Calculated properties

With r2SCAN + SOC, we obtain for free carriers (electrons) in HfMgN2 (space group Pnma, No. 62) a Seebeck coefficient at 900 K and a carrier concentration of 1e+18 cm⁻³ of -631 μV/K, a Seebeck coefficient at 900 K and a carrier concentration of 1e+19 cm⁻³ of -433 μV/K, a Seebeck coefficient at 900 K and a carrier concentration of 1e+20 cm⁻³ of -240 μV/K and a Seebeck coefficient at 900 K and a carrier concentration of 1e+21 cm⁻³ of -88 μV/K.

Calculations on free carriers (electrons) in AgNa2Sb (space group Cmcm, No. 63) with HSE06 + SOC yield a Seebeck coefficient at 900 K and a carrier concentration of 1e+18 cm⁻³ of -596 μV/K, a Seebeck coefficient at 900 K and a carrier concentration of 1e+19 cm⁻³ of -420 μV/K, a Seebeck coefficient at 900 K and a carrier concentration of 1e+20 cm⁻³ of -228 μV/K and a Seebeck coefficient at 900 K and a carrier concentration of 1e+21 cm⁻³ of -82 μV/K.